Simulation summary

We ran AM05 on Re2RuB2 (P4/mbm, tetragonal) and found that its near-Fermi-level density of states (DOS, window half-width ≈ 0.4 eV) is 0.591 states/eV per atom.